FeGa4Al in I4/mcm, Cd substituting for Al, 1 in 4 / TASK / average DOS within approximately ±0.4 eV of the Fermi level 0.384 states/eV per atom / degree of spin polarisation around EF -31.26 % / net μ_spin per cell 6.952 μ_B / largest on-site spin moment 2.098 μ_B
(101)-oriented Rh3Si surface in I4/mcm, film thickness 8.6 Å / r2SCAN / average DOS within approximately ±0.2 eV of the Fermi level 0.873 states/eV per atom
KYIn2I6 in R3, neutral I vacancy (4-fold site), 30-atom cell / PBEsol / net μ_spin per cell 1 μ_B / largest on-site spin moment 0.275 μ_B
4H-germanium in P63/mmc, Ir substitutional (IrGe) (site 2 of 2), substituted fraction x = 1/32 / PBEsol / theoretical E_LUMO − E_HOMO 0.000 eV
(001)-oriented V4Rh surface in C2/m, film thickness 15.7 Å / rev-vdW-DF2 / work function Φ 4.05 eV
SrPdIn in Pnma / PBEsol / formation enthalpy -0.65 eV atom⁻¹
ZrSi2C3 in Pmm2, neutral C-site vacancy (VC) (site 3 of 4), supercell of 48 atoms / HSE06 / theoretical largest energy gap near the Fermi level 0.630 eV / theoretical E_LUMO − E_HOMO 0.630 eV
PbZnTe2, neutral Zn vacancy in a sheet, 36-atom cell / optPBE-vdW (remark: doubtful) / net μ_spin per cell 0.306 μ_B / largest on-site spin moment 0.016 μ_B
Zr2Ir2CoNiAl2 in P-4m2 / r2SCAN / unit-cell edge length a 4.406 Å / c-axis length 6.233 Å
sodium hydrogen selenide in Ama2, As at the Se position (AsSe), substituted fraction x = 1/16 / HSE06 / theoretical largest energy gap near the Fermi level 1.612 eV / theoretical E_LUMO − E_HOMO 1.612 eV / net μ_spin per cell 1 μ_B
L21 MnCo2Al, Fe at the Co position (FeCo), substituted fraction x = 1/16 / LDA (remark: doubtful: it includes the strain energy of another functional's geometry) / ΔE_sub 0.29 eV
NiAg8 in I4/mmm, Au at the Ag position (AuAg) (next to 10 Ag and 2 Ni), substituted fraction x = 1/24 / WC / average DOS within approximately ±0.4 eV of the Fermi level 0.445 states/eV per atom
(11-20)-oriented NaLuPo2 surface in R-3m, film thickness 8.8 Å / HSE06 / mean distance to the closest neighbouring atom 3.054 Å / slab thickness d between the centres of the outermost atoms 7.287 Å / closest atom–atom distance 2.974 Å
Ca2MgAu4Ga3 in P-4m2, Cu at the Au position (CuAu) (site 1 of 3), substituted fraction x = 1/16 / HSE06 / average DOS within approximately ±0.4 eV of the Fermi level 0.395 states/eV per atom
(010)-oriented SrCuMnTe3 surface in P21/m, film thickness 8.3 Å / optPBE-vdW / work function Φ 4.50 eV
Ti3Nb3Ge2Si in P-62m, (10-10) surface, 11.8 Å film / PBEsol / average DOS within approximately ±0.2 eV of the Fermi level 0.789 states/eV per atom
(11-20)-oriented ZrCrAlC surface in P-6m2, film thickness 4.6 Å / r2SCAN / work function Φ 3.31 eV
Ru3Rh3Co in R3m / PBEsol / theoretical band-gap energy 0.00 eV
Au13Ag3 in Amm2 / r2SCAN+rVV10 / average DOS within approximately ±0.4 eV of the Fermi level 0.267 states/eV per atom
BiSb3S6 in P21/m / CAM-B3LYP / theoretical band-gap energy 3.68 eV
ordered GeS0.125Se0.875 in Cm, neutral interstitial Cu atom (Cu_{i}), supercell of 32 atoms / r2SCAN+rVV10 / theoretical largest energy gap near the Fermi level 0.733 eV / theoretical E_LUMO − E_HOMO 0.000 eV
CuInSeS in P1 / PBEsol / unit-cell edge length a 6.881 Å / unit cell dimension b 6.886 Å / c-axis length 7.989 Å / D_calc 5.373 g/cc / mean distance to the closest neighbouring atom 2.354 Å / average distance between Se and its 4 nearest neighbours 2.518 Å
Hf2MoPtSi2 in Pmn21 / optB88-vdW / average DOS within approximately ±0.4 eV of the Fermi level 0.552 states/eV per atom
Au2Ag2SnBi in I4mm, neutral Sn antisite on the Bi site (SnBi), 30-atom simulation cell, with respect to the elemental phases / LDA (remark: doubtful: it includes the strain energy of another functional's geometry) / formation energy -0.18 eV
Mo3PtSe4Te4 in R3m / PET-MAD-S 1.6 (machine-learned potential) / formation enthalpy -0.48 eV atom⁻¹
(100)-oriented Mg2Zn2Al surface in P4/mbm, film thickness 16.5 Å / HSEsol / work function Φ 3.71 eV
La5PtZn4 in P4/mmm / PBEsol / V/N 24.8 Å³/atom
MgRuCoSi in F-43m / HISS / theoretical band-gap energy 0.00 eV
Rb2Bi2O5 in P1 / MACE-MPA-0 (machine-learned potential) (remark: doubtful: the cells may differ in a second way, such as a distortion that only some of them made, so their differences needn't come from the stated change) / modulus of rigidity (Hill average) 11.99 GPa / Young's modulus (Voigt–Reuss–Hill average) 30.64 GPa / maximum phonon frequency at Γ (simulation cell) 552.2 cm⁻¹
CrRh2Pt in P4/mmm, Pd substituting for Rh, 1 in 16 / r2SCAN+rVV10 / average DOS within approximately ±0.4 eV of the Fermi level 1.036 states/eV per atom / degree of spin polarisation around EF 33.18 % / net μ_spin per cell 16.33 μ_B / largest on-site spin moment 2.866 μ_B
SrMgCu2Si2 in C2/m / PBEsol / V/N 17.8 Å³/atom
(11-20)-oriented ordered CdS0.75Te0.25 surface in R3m, film thickness 10.6 Å / r2SCAN / E_vac − E_CBM 4.15 eV